First-principles data

AlB2-type MgB2 (space group P6/mmm) / r2SCAN+rVV10 / magnetization M: 0.00 μ_B/atom
Hg$_3$WO$_6$ (space group P$\bar{1}$) / r2SCAN+rVV10 / magnetization M: 0.00 μ_B/atom
NaHg$_2$In$_2$ (space group I4/mmm) / r2SCAN / magnetization M: 0.00 μ_B/atom
Hf2Zr2O (space group P4/mmm) / r2SCAN / magnetization M: 0.00 μ_B/atom
Ti$_2$NiSi$_2$ (space group Immm) / r2SCAN / magnetization M: 0.00 μ_B/atom
HfAu$_3$ (space group Pmmn) / r2SCAN / magnetization M: 0.00 μ_B/atom
chalcopyrite AgAlTe$_2$ / HSE06+D3 / magnetization M: 0.00 μ_B/atom
ZnCN$_2$ (space group P4$_2$/mmc) / HSE06 / magnetization M: 0.00 μ_B/atom
TiMoN$_2$ (space group R$\bar{3}$m) / r2SCAN / magnetization M: 0.00 μ_B/atom
Ir$_3$Zn (space group P6$_3$/mmc) / r2SCAN / magnetization M: 0.00 μ_B/atom
La$_3$YO$_6$ (space group R$\bar{3}$) / r2SCAN / magnetization M: 0.00 μ_B/atom
Rh$_8$Sn (space group I4/mmm) / r2SCAN (remark: the magnetic order is undecided) / magnetization M: 0.23 μ_B/atom
YPdIn (space group P$\bar{6}$2m) / r2SCAN / magnetization M: 0.00 μ_B/atom
Fe2Ni9Sb (space group P-3m1) / r2SCAN / magnetization M: 0.97 μ_B/atom
La2Cu2Tl (space group P4/mbm) / r2SCAN / magnetization M: 0.00 μ_B/atom
NiTeO$_4$ (space group I4$_1$md) / r2SCAN+U / magnetization M: 0.00 μ_B/atom
Rb2Cr3Te6 (space group C2/m) / r2SCAN (remark: the magnetic order is undecided) / magnetization M: 0.77 μ_B/atom
RbCOF$_3$ (space group P2$_1$/c) / HSE06+D3 / magnetization M: 0.00 μ_B/atom
Bi$_2$MgO$_4$ (space group C2/m) / r2SCAN / magnetization M: 0.00 μ_B/atom
TcIr$_3$ (space group P6$_3$/mmc) / r2SCAN / magnetization M: 0.00 μ_B/atom
SrBiO$_3$ (space group P2$_1$/c) / r2SCANh / magnetization M: 0.00 μ_B/atom
Ti$_3$Bi$_2$ (space group R$\bar{3}$m) / r2SCAN / magnetization M: 0.00 μ_B/atom
MnVO4 (space group Imma) / r2SCAN+U / magnetization M: 0.00 μ_B/atom
SiS$_2$ (space group P4$_2$/mnm) / r2SCAN / magnetization M: 0.00 μ_B/atom
PbUO$_4$ (space group Pbcm) / r2SCAN / magnetization M: 0.00 μ_B/atom
Zn$_3$In$_2$Te$_6$ (space group Cm) / r2SCAN / magnetization M: 0.00 μ_B/atom
ZrRhCu$_2$ (space group I4/mmm) / r2SCAN+rVV10 / magnetization M: 0.00 μ_B/atom
Ti$_3$CoN (space group Cmcm) / r2SCAN (remark: the magnetic order is undecided) / magnetization M: 0.00 μ_B/atom
In$_2$Se$_2$S (space group P6$_1$) / r2SCAN / magnetization M: 0.00 μ_B/atom
parsonsite (Pb$_2$UO$_2$(PO$_4$)$_2$) / r2SCAN / magnetization M: 0.00 μ_B/atom
Zr4CN (space group Imma) / r2SCAN (remark: the magnetic order is undecided) / magnetization M: 0.07 μ_B/atom
ZrMo$_2$Al$_4$ (space group I4/mmm) / r2SCAN / magnetization M: 0.00 μ_B/atom